First-principles data

| Crystal | Space group | System | Method | Remark | Result |
|---|---|---|---|---|---|
| FePt$_2$Ni | - | (100)-oriented slab, thickness t ≈ 9 Å | GGA-PBEsol | - | net spin moment 1.1 Bohr magnetons per atom |
| Hf$_3$ZrIn$_3$ | No. 176 | - | GGA-PBEsol | - | DOS within ~0.4 eV of E$_F$ 0.719 states/eV per atom |
| Cd2Cu4Ge2SeSTe6 | Cm | - | HSE | - | atomic volume 27 Å³ per atom |
| Co$_3$Pt$_2$Cu$_3$ | No. 47 | - | GGA-PBEsol | - | DOS within ~0.4 eV of E$_F$ 1.119 states/eV per atom; electron spin polarization in an energy window around E$_F$ -67.46 %; largest single-site spin moment (m$_{max}$) 1.843 Bohr magnetons |
| Ni$_3$AuC | No. 221 | Ga$_\text{Au}$ center, 1 in every 8 substituted | optB86b-vdW | doubtful: it includes the strain energy of another functional's geometry | ΔE$_{sub}$ -1.5 eV |
| M-type LuTaO$_4$ | - | Hf$_\text{Lu}$ center, 1 in every 4 substituted | r2SCAN+D3(BJ) | - | total spin magnetic moment of the cell 1 Bohr magnetons |
| α′-Ag$_3$In | No. 221 | Li$_\text{Ag}$ center, 1 in every 24 substituted | SOGGA | doubtful | DOS within ~0.4 eV of E$_F$ 0.306 states/eV per atom |
| Ge$_{10}$Si$_5$C | No. 1 | V$_\text{Ge}^{×}$ center (site 4 of 10), 32-atom simulation cell, with respect to the elemental phases | rev-vdW-DF2 | doubtful: it includes the strain energy of another functional's geometry | E$_f$ 2.0 eV |
| Y$_2$AgGe$_2$ | No. 127 | Al$_\text{Ge}$ center, 1 in every 12 substituted | SG4 | - | DOS within ~0.4 eV of E$_F$ 0.498 states/eV per atom |
| Fe$_2$Co$_3$(0001) surface | No. 166 | 12.1 Å thick film | GGA-PBEsol | - | DOS within ~0.2 eV of E$_F$ 0.870 states/eV per atom; electron spin polarization in an energy window around E$_F$ -67.70 %; largest single-site spin moment (m$_{max}$) 2.655 Bohr magnetons; orbital magnetic moment μ$_L$ of the most magnetic species 0.050 Bohr magnetons |
| GaAl3N2P2 | Cm | (010) surface, 8.6 Å film | HSE | - | theoretical bandgap energy 1.9 eV |
| ZrSeTe | P63mc | sheet, 2 layers | HSE06+D3(BJ) | - | theoretical bandgap energy 0.3 eV |
| Ni$_4$Au$_2$CuAg$_2$ | No. 12 | - | r²SCAN | - | calculated density 12.24 g cm⁻³; average nearest-neighbor distance ⟨d$_{NN}$⟩ 2.589 Å; unit-cell edge length a 8.482 Å; lattice parameter b 3.711 Å; lattice parameter c 8.210 Å; ∠(a, c) of the conventional cell 107.6 deg |
| HfZrAuAg | No. 99 | - | SCAN+rVV10 | doubtful: it includes the strain energy of another functional's geometry | heat of formation -0.5 eV atom⁻¹ |
| Ba$_2$NiP | No. 160 | - | r2SCAN+SOC | - | DOS within ~0.4 eV of E$_F$ 0.603 states/eV per atom |
| Pt$_5$Se$_7$Te$_3$ | No. 8 | ultrathin sheet, 2L | rVV10 | - | cleaving energy 0.6 J/m2 |